Calculated properties

r2SCAN predicts that cleavage through a sheet of interstitial H in the (111) plane of Al in Fm-3m (7.26 H per nm² or 1 per 2 primitive cells of the plane, neutral cell, cut between atomic planes 2.30 Å apart, with H in the crystal before cleaving) (remark: estimated from the stress that remains) has a sheet-normal dilatation of 0.29 angstrom.